an isolated pair of neutral Li and Pt atoms, lowest electronic state found | scalar-relativistic r2SCAN | energy of the next electron configuration found above the lowest (1.5 Å apart): 0.44 eV | energy of the next electron configuration found above the lowest (1.6 Å apart): 0.06 eV | energy of the next electron configuration found above the lowest (1.8 Å apart): 0.32 eV
isolated Ag⁰–Lu⁰ atom pair, lowest electronic state found | scalar-relativistic r2SCAN | energy of the next electron configuration found above the lowest (0.4 Å apart): 0.18 eV | energy of the next electron configuration found above the lowest (0.45 Å apart): 0.05 eV | energy of the next electron configuration found above the lowest (0.5 Å apart): 0.38 eV | energy of the next electron configuration found above the lowest (0.6 Å apart): 0.29 eV | energy of the next electron configuration found above the lowest (0.7 Å apart): 0.27 eV | energy of the next electron configuration found above the lowest (0.8 Å apart): 0.52 eV
isolated In⁰–Xe⁰ atom pair, lowest electronic state found | scalar-relativistic r2SCAN | energy of the next electron configuration found above the lowest (0.35 Å apart): 0.36 eV | energy of the next electron configuration found above the lowest (0.5 Å apart): 0.53 eV | energy of the next electron configuration found above the lowest (0.6 Å apart): 0.65 eV | energy of the next electron configuration found above the lowest (0.7 Å apart): 0.22 eV | energy of the next electron configuration found above the lowest (0.8 Å apart): 0.02 eV | energy of the next electron configuration found above the lowest (0.9 Å apart): 0.17 eV
an isolated pair of neutral Be and Mo atoms, lowest electronic state found | scalar-relativistic r2SCAN | energy of the next electron configuration found above the lowest (0.1 Å apart): 0.58 eV | energy of the next electron configuration found above the lowest (0.125 Å apart): 0.15 eV | energy of the next electron configuration found above the lowest (0.15 Å apart): 0.76 eV | energy of the next electron configuration found above the lowest (0.2 Å apart): 0.45 eV | energy of the next electron configuration found above the lowest (0.3 Å apart): 0.14 eV | energy of the next electron configuration found above the lowest (0.35 Å apart): 0.19 eV
isolated Na⁰–Lu⁰ atom pair, lowest electronic state found | scalar-relativistic r2SCAN | energy of the next electron configuration found above the lowest (1.1 Å apart): 0.52 eV | energy of the next electron configuration found above the lowest (1.2 Å apart): 0.35 eV | energy of the next electron configuration found above the lowest (1.3 Å apart): 0.11 eV | energy of the next electron configuration found above the lowest (1.4 Å apart): 0.05 eV | energy of the next electron configuration found above the lowest (1.5 Å apart): 0.08 eV | energy of the next electron configuration found above the lowest (1.6 Å apart): 0.32 eV
isolated H⁰–Cd⁰ atom pair, lowest electronic state found | scalar-relativistic r2SCAN | energy of the next electron configuration found above the lowest (0.05 Å apart): 0.10 eV | energy of the next electron configuration found above the lowest (0.07 Å apart): 0.11 eV | energy of the next electron configuration found above the lowest (0.1 Å apart): 0.16 eV | energy of the next electron configuration found above the lowest (0.125 Å apart): 0.19 eV | energy of the next electron configuration found above the lowest (0.15 Å apart): 0.20 eV | energy of the next electron configuration found above the lowest (0.2 Å apart): 0.21 eV
isolated Si⁰–Au⁰ atom pair, lowest electronic state found | scalar-relativistic r2SCAN | energy of the next electron configuration found above the lowest (0.25 Å apart): 0.64 eV | energy of the next electron configuration found above the lowest (0.35 Å apart): 0.21 eV | energy of the next electron configuration found above the lowest (0.5 Å apart): 0.57 eV | energy of the next electron configuration found above the lowest (0.7 Å apart): 0.59 eV | energy of the next electron configuration found above the lowest (0.8 Å apart): 0.51 eV | energy of the next electron configuration found above the lowest (1.1 Å apart): 0.51 eV
neutral Fe atom interacting with a second neutral Fe atom in vacuum, lowest electronic state found | scalar-relativistic r2SCAN | energy of the next electron configuration found above the lowest (0.8 Å apart): 0.25 eV | energy of the next electron configuration found above the lowest (0.9 Å apart): 0.05 eV | energy of the next electron configuration found above the lowest (1 Å apart): 0.07 eV | energy of the next electron configuration found above the lowest (1.1 Å apart): 0.31 eV | energy of the next electron configuration found above the lowest (1.2 Å apart): 0.08 eV | energy of the next electron configuration found above the lowest (1.3 Å apart): 0.06 eV